First-principles data

Crystal  Case  Functional  Remark  Segregation energy from a substitutional site in bulk Mo (negative if bound) (most stable site) [eV]
Ti at the Σ13 (431)[1̄11] symmetric tilt grain boundary in bcc Mo  one segregated atom for every 1.01 nm² of boundary  PBEsol  the same calculation in r2SCAN missed its lab check  -0.01